First-principles data

Task: estimate the r2SCAN result for LuTi2Ga4 [I4/mmm] (+3.6% [001] uniaxial strain, lateral dimensions fixed).
Answer: density of states within about 0.2 eV of the Fermi energy 0.763 states/eV per atom, E(ε) − E(0) 11.35 meV atom⁻¹ and uniaxial normal stress (compression negative) 5.625 GPa

Task: estimate the HSE06 result for NaCrTiS4 [Cm] (2.5 GPa).
Answer: atomic volume 19 Å^3/atom

Task: estimate the HSE06 result for NbRh2Al [P4/mmm] (remark: doubtful: it includes the strain energy of another functional's geometry).
Answer: formation energy from the elements -1.0 eV per atom

Task: estimate the HSE06 result for HgPb3S2Te2 [Cm].
Answer: calculated energy band gap 0.6 eV

Q: What does HSE06+BSE give for GaMoO4F [P4/nmm]?
A: The ground-state direct-exciton binding energy is 1.620 eV, the optical gap (lowest bright exciton) is 3.813 eV and the n at 589 nm including e–h interaction is 1.927.

Task: estimate the r2SCAN result for rhombohedral KNbO3 [R3m].
Answer: low-frequency dielectric constant 34
In the lab, KNbO3 (Amm2) shows a static permittivity of 700 (293 K, approximate value).

Q: What does r2SCAN give for PdSn2 [Fm-3m]?
A: The density of states within about 0.2 eV of the Fermi energy is 0.362 states/eV per atom, the avg. Fermi velocity v_F is 10.25 10⁵ m/s, the ħω_p (directional average) is 6.676 eV and the bulk resistivity × MFP, directional mean is 11.80 10⁻¹⁶ Ω m².

Task: estimate the PET-OMAD-S (machine-learned potential) result for rock-salt AgCl [Fm-3m] (-1.6% uniaxial strain along [111]).
Answer: E(ε) − E(0) 0.246 meV atom⁻¹ and uniaxial normal stress (compression negative) -0.228 GPa